Calculated properties

orthorhombic V12AlSn3 (Pmmm)
functional: r2SCAN
maximum distance from V to its first-shell neighbors: 3.069 Å

trigonal Sn6C5Ge (P3m1)
functional: AM05
remark: doubtful
electronic density of states near the Fermi level (within about 0.4 eV): 0.190 states/eV per atom

zinc blende Si0.5Ge0.5
functional: revPBE+SOC
average volume per atom: 22.5 Å^3/atom

Cd3Ga2O6 (R3m)
functional: MACE-MPA-0 (machine-learned potential)
remark: without LO-TO splitting
highest optical phonon frequency at Γ: 548 cm-1